| Crystal | Symmetry | System | Functional | Remark | Atomic volume [A^3/atom] |
|---|---|---|---|---|---|
| HfSnN2F2 | P-4m2, tetragonal | - | PBEsol | - | 11.7 |
| Cr4CN3 | Cmmm, orthorhombic | - | PBE | doubtful | 9.0 |
| NaDyS2 | R-3m, rhombohedral | - | PET-OMat-S (machine-learned potential) | - | 22.9 |
| CoPtNi2Si4 | Pm, monoclinic | +1.6% uniaxial strain along [100] | SevenNet-0 (machine-learned potential) | - | 12.9 |